GGA-PBE gives Hg2In3As3Se2 (space group C2221) (no spin) a crystallographic density Dx of 6.22 g cm⁻³, an atomization energy per atom of 2.39 eV per atom and a N(EF) of 0.01 per eV per atom.